Simulation summary

Within SCAN+rVV10, CsRb2CoO4 (I-4m2) (remark: doubtful) is found to have a me* of 2.70 mₑ.

orthorhombic Mg2CdSe2Te (Cmc2_1) was studied in WC, where its me* equals 0.15 mₑ.

Within DFT-PBEsol, orthorhombic Bi2GeO5 (Cmc2_1) is found to have a me* of 0.46 mₑ.

Within DFT-PBEsol, trigonal In2AlP2As (P3m1) (under biaxial strain of -0.8% in the (0001) plane) is found to have a me* of 0.07 mₑ.

Within AM05+U, cubic Sr3NiO4 (Pm-3m) (remark: not the ground state; doubtful) is found to have a me* of 1.69 mₑ.

As measured, unstrained ZnSe (cubic, F-43m) has an electron mass of 0.16 m_e. Within MGGAC, wurtzite ZnSe (P6_3mc) (-2.25% [1-100] uniaxial strain, lateral dimensions fixed) is found to have a me* of 0.17 mₑ.

Within DFT-r2SCAN, triclinic SrVSbO6 (P-1) (ordering with P-1 symmetry, 67% of pairs unlike) (remark: doubtful) is found to have a me* of 3.32 mₑ.

Within DFT-r2SCAN, monoclinic InPO (C2/m) is found to have a me* of 0.25 mₑ.

In the lab, SiO2 (amorphous) shows an electron mass of 0.5 m_e (film, tunnelling effective mass, thermally grown thin oxide, Fowler-Nordheim tunnelling). Within SOGGA11, keatite (SiO2) (P43212) (+2.4% shear strain between [001] and [110]) is found to have a me* of 0.57 mₑ.

tetragonal Rb2CaF2I2 (I4/mmm) was studied in DFT-PBEsol, where its me* equals 0.33 mₑ.

Mg2CdZnTe4 (Cm) (-0.5% uniaxial strain along [001]) was studied in DFT-PBEsol, where its me* equals 0.13 mₑ.

Within DFT-r2SCAN, orthorhombic PbMg4S3Se2 (Imm2) is found to have a me* of 1.23 mₑ.

trigonal BaPb2Te3 (P-3m1) (under biaxial strain of -1% in the (0001) plane) was studied in DFT-PBEsol, where its me* equals 0.17 mₑ.

Within DFT-r2SCAN, post-perovskite CaPtO3 is found to have a me* of 1.08 mₑ.

Within DFT-r2SCAN, tetragonal Zn4O3S (I-42m) ([110] axis strained uniaxially by +0.8%) is found to have a me* of 0.18 mₑ.

orthorhombic Al8P5As3 (Amm2) (lattice fixed to that of Al8P5Sb3) was studied in DFT (LDA) (remark: doubtful), where its me* equals 0.33 mₑ.